Simulation summary

With r2SCAN+D3(BJ), we obtain for a sheet of AuHS (Aem2) (3 layers) an E_vac − E_CBM of 2.76 eV.
With r2SCAN, we obtain for the (100) face of KAuTe₂ (P4/mbm, tetragonal) (8.0 Å thick layer) an E_vac − E_CBM of 4.33 eV.
Calculations on the (010) face of orthorhombic BeSiN₂ (11.5 Å thick layer) with rSCAN yield an E_vac − E_CBM of 2.75 eV.
Calculations on a Sb-for-Te substitution (site 3 of 5) in a sheet of In₂Ga₄Te₅Se (sublattice concentration 1/15) with HSE06 (remark: doubtful) yield an E_vac − E_CBM of 5.29 eV.
Calculations on the (100) face of TlHBr₂ (I4/mcm, tetragonal) (3.7 Å thick layer) with HISS yield an E_vac − E_CBM of 3.00 eV.
Calculations on the (112̄0) face of InMnVF₆ (P312, trigonal) (5.5 Å thick layer) with PBEsol+U yield an E_vac − E_CBM of 3.02 eV.
With SCAN+rVV10, we obtain for a (100) film of AgBS2 (about 13 Å thick (on the ordered crystal's own axes), with O for the outermost S) an E_vac − E_CBM of 4.20 eV.
Calculations on the (10-10) surface of K2HfH6 (P-62m) (5.4 Å film) with r2SCAN yield an E_vac − E_CBM of 0.35 eV.
Calculations on the (11-20) surface of LaScO3 (P-6m2) (17.8 Å film) with HISS yield an E_vac − E_CBM of 3.89 eV.
Calculations on the (001) face of SnGe (Pmma, orthorhombic) (slab thickness 12.3 Å, H-passivated) with r2SCAN yield an E_vac − E_CBM of 4.52 eV.
With vdW-DF-C09, we obtain for the (100) face of Ca₂HfO₄ (Pbam, orthorhombic) (5.7 Å thick layer) an E_vac − E_CBM of 2.87 eV.
With LDA, we obtain for the (010) face of RbHgF₂Br (P2₁/m, monoclinic) (7.3 Å thick layer) an E_vac − E_CBM of 4.09 eV.
With HSE06, we obtain for the (101) face of Lu₂MoO₆ (I4̄2m, tetragonal) (7.7 Å thick layer) an E_vac − E_CBM of 2.60 eV.
With HISS+SOC, we obtain for the (112̄0) face of CdZn₃S₂Te₂ (P3m1, trigonal) (8.3 Å thick layer) an E_vac − E_CBM of 3.36 eV.
Calculations on the (100) face of AgZn₂AlSe₄ (I4̄2m, tetragonal) (14.4 Å thick layer) with r2SCAN yield an E_vac − E_CBM of 4.63 eV.
With HSE06, we obtain for the (010) face of barite-type KBF₄ (8.2 Å thick layer) an E_vac − E_CBM of 1.11 eV.
Calculations on a neutral missing Ca atom in a sheet of CaPS₃ (40-site supercell) with PBEsol yield an E_vac − E_CBM of 6.59 eV.
With PBEsol, we obtain for the (010) face of RbCaBrI₂ (P2₁/m, monoclinic) (4.6 Å thick layer) an E_vac − E_CBM of 2.43 eV.
Calculations on the (110) face of Pb₃SnSe₃Te (P4mm, tetragonal) (12.6 Å thick layer) with WC yield an E_vac − E_CBM of 3.50 eV.
With HSE06, we obtain for the (11-20) surface of ScPo (P63/mmc) (8.0 Å film) (remark: doubtful: this k-mesh is coarse for a metal) an E_vac − E_CBM of 3.33 eV.
Calculations on the (100) surface of BaAgInP2 (C2/m) (12.9 Å film) with HSE06 yield an E_vac − E_CBM of 3.01 eV.
Calculations on the (001) face of Ca₂NbN₃ (C2/c, monoclinic) (5.3 Å thick layer) with LDA yield an E_vac − E_CBM of 1.39 eV.
Calculations on a sheet of N2S3Cl2 (P21) (3 layers) with r2SCAN+D3(BJ) (remark: doubtful) yield an E_vac − E_CBM of 4.58 eV.
With PBEsol, we obtain for the (010) face of CdGeN₂ (Pna2₁, orthorhombic) (13.7 Å thick layer) an E_vac − E_CBM of 4.85 eV.
With BEEF-vdW, we obtain for the (010) surface of Rb2CaZn2Se4 (C2/m) (4.1 Å film) an E_vac − E_CBM of 2.61 eV.
Calculations on the (112̄0) face of MgPbSe₂ (R3m, rhombohedral) (6.0 Å thick layer) with HSE06 yield an E_vac − E_CBM of 3.10 eV.
With TASK, we obtain for a sheet of BiSBr (P21/m) (5 layers) an E_vac − E_CBM of 4.21 eV.
With HSE06, we obtain for the (112̄0) face of CaCuAs (P6̄m2, hexagonal) (10.2 Å thick layer) (remark: doubtful) an E_vac − E_CBM of 3.55 eV.
With LDA, we obtain for the (101̄1) face of Ti₂Se₃ (R3̄c, rhombohedral) (7.8 Å thick layer) an E_vac − E_CBM of 4.81 eV.
Calculations on the (112̄0) face of Mg₂CdHgTe₄ (P3m1, trigonal) (11.4 Å thick layer) with HSE06 yield an E_vac − E_CBM of 3.67 eV.
Calculations on the (100) face of Ca₂CdSb₂ (Cmc2₁, orthorhombic) (9.2 Å thick layer) with PBEsol+D3(BJ) yield an E_vac − E_CBM of 3.42 eV.
Calculations on the (110) surface of MgBeSe2 (I-42d) (6.0 Å film) with PBEsol yield an E_vac − E_CBM of 3.57 eV.